SOGGA11 predicts that rhombohedral SbScO3 (R3m, no. 160) has an elastic Debye temperature of 239.1 K.
PBEsol gives orthorhombic Cd4SnS3Se2 (Imm2, no. 44) an elastic Debye temperature of 271.4 K.
SevenNet-0 (machine-learned potential) gives monoclinic Au8Mn3Cu (C2/m, no. 12) an elastic Debye temperature of 118.7 K.
PET-OMat-S (machine-learned potential) gives orthorhombic In4GaP3Sb2 (Imm2, no. 44) an elastic Debye temperature of 247.2 K.